rhombohedral O6 Pb2 Ti1 Zr1 (R3m), Na$_\text{Zr}$
functional: DD-RSH-CAM
remark: this charge state isn't settled
nearest-neighbor Na-O distance (charge state -3): 2.17 Å
displacement of Na from the lattice site in charge state -3: 0.16 Å

CH2CH2OH adsorbed on Ru(0001) precovered with 1.3 PhEt per nm², 1.59 nm² cell, PhEt: ethylbenzene
functional: r2SCAN+rVV10//rev-vdW-DF2
remark: the same calculation in rev-vdW-DF2 missed its lab check on clean surfaces; the clean surface's cell may differ in width
weakening of adsorption relative to the clean surface (positive if weaker): 0.32 eV

amorphous InGaZnO$_4$ quenched at 3 K/ps, In atom (bonded to 5 O; 3.28 Å from the defect) at an O vacancy holding two H (charge +2; as one H on metal and a hydroxyl; the missing O was bonded to 3 In and 1 Zn; nearest metals In at 2.1 Å, In at 2.1 Å, In at 2.6 Å, Zn at 2.7 Å and Ga at 3.2 Å)
functional: r2SCAN
remark: such values missed their lab check, which had only other elements; a learned potential made the glass
QCC C_Q for In-115: -130 MHz
EFG asymmetry parameter η: 0.35

ZrO$_2$($\bar{1}$11) (monoclinic, clean surface), N atom (bonded to 2 C and Hf, and to Zr of the surface; one of 2 alike) of intact adsorbed HfCp(NMe2)3, coverage 0.75 per nm²
functional: r2SCAN ΔSCF on r2SCAN+rVV10 geometries
remark: its lab check passed, but had no case like this
N 1s BE (vs. E$_{vac}$ of the adsorbate-free surface, one-point calibration to experiment): 402.79 eV

BaRh2P2 (I4/mmm), r2SCAN structure
functional: LAK + Boltzmann transport with a constant mean free path
remark: the same calculation in r2SCAN missed its lab check
apparent charge-carrier density from the modulus of the mean Hall constant at 295 K: 4.24 ×10²² cm⁻³
295 K Hall mobility per nm of MFP: 1.08 cm² V⁻¹ s⁻¹

bare NiAl(110), surface Ni atom (bonded to 6 Al and 3 Ni, and to 2 N of the adsorbate; 0.1 Å below the adsorbate-free surface's top heavy atom) beside intact adsorbed N2O, coverage 1.08 per nm²
functional: PBEsol ΔSCF on r2SCAN+rVV10 geometries
remark: its lab check passed, but had no case like this; at best metastable, as a reacted form is lower
E$_B$(Ni 2p3/2) (E$_F$ = 0, calibrated to one experimental line): 852.59 eV
nickel 2p3/2 core-electron binding energy shift (ΔCEBE) from the same level in the substrate: -0.28 eV

wurtzite Zn$_{0.67}$Mg$_{0.33}$O:Al with 12.5% cation-site substitution and 6.25% of cation sites vacant for charge compensation, stress-free, one quasi-random Zn23Mg16Al6O48 cell
functional: LDA
remark: not checked against measurements
static k value perpendicular to the c-axis at fixed strain: 7.28
ε$_∥$(0) for E ∥ c at fixed strain: 8.90

reaction cyclo[C(CHC)CCHCHCH]* → cyclo[CCCHCHCH]* + CHC* on Al-terminated RuAl(100)
functional: optB88-vdW//rev-vdW-DF2
remark: not checked against measurements
ΔE$_{rxn}$ (species adsorbed separately): 0.12 eV

amorphous In-Ga-Zn-O (In:Ga:Zn = 1:1:4), O atom (bonded to 1 Ga and 3 Zn; 3.70 Å from the defect) at interstitial H (charge -1; as a hydroxyl; nearest metals Ga at 2.4 Å, Zn at 2.5 Å, Zn at 2.6 Å, Ga at 2.8 Å and Ga at 3.0 Å)
functional: r2SCAN
remark: such values missed their lab check; a learned potential made the glass; it may ionize in a larger cell; metals trap two of the electrons, and in HSE06 such forms are almost never as stable as charge +1
nuclear quadrupole coupling constant C_Q of ¹⁷O: -2.88 MHz
EFG asymmetry parameter η: 0.78

OH-terminated amorphous SiO$_2$ (4.1 OH nm⁻²), reaction [C8H11O2Si]* + Ru(tmm)(CO)3 → [C8H11O2Si]Ru(tmm)(CO)2* + CO (Ru(tmm)(CO)3 = tricarbonyl(trimethylenemethane)ruthenium) at a full inhibitor layer of trimethoxy(phenyl)silane (bound by SiPh(OMe)3 + H* → SiC8H11O2* + CH4O; 2.1 per nm²), 1.45 nm² cell, gas at 10 Pa
functional: transition-state theory on r2SCAN+rVV10
remark: not checked against measurements; an unconfirmed saddle; one patch of a glass that a learned potential made; the slab has a lower form; with estimated vibrations
log₁₀ of the net reaction rate per surface site (s⁻¹) at 150 °C, side reactions ignored: -15.6
log₁₀ of the net reaction rate per surface site (s⁻¹) at 250 °C, side reactions ignored: -13.0
log₁₀ of the net reaction rate per surface site (s⁻¹) at 350 °C, side reactions ignored: -11.2

clean Cu(111) surface, surface Cu atom (bonded to 9 Cu, and to O of the adsorbate; 0.1 Å above the adsorbate-free surface's top heavy atom; one of 2 alike) beside the adsorbed product of the step MoO2Cl2 → MoO2Cl* + Cl*, coverage 1.14 per nm²
functional: r2SCAN ΔSCF on r2SCAN+rVV10 geometries
remark: its lab check passed, but had no case like this; the product may have lower forms
E$_B$(Cu 2p3/2) (E$_F$ = 0, calibrated to one experimental line): 932.68 eV
copper 2p3/2 core-electron binding energy shift (ΔCEBE) from the same level in the substrate: -0.13 eV
initial-state contribution to the substrate-referenced copper 2p3/2 binding-energy shift: -0.03 eV
screening component of the substrate-referenced copper 2p3/2 binding-energy shift: -0.10 eV

tetragonal Rh1 Zr2 (I4/mcm), r2SCAN structure
functional: r2SCAN + spin-orbit coupling + Boltzmann transport with a constant mean free path
remark: the same calculation in r2SCAN missed its lab check; the lattice has imaginary phonons at 295 K in one or more functionals
apparent charge-carrier density from the modulus of the mean Hall constant at 295 K: 28.3 ×10²² cm⁻³
295 K Hall mobility per nm of MFP: 0.197 cm² V⁻¹ s⁻¹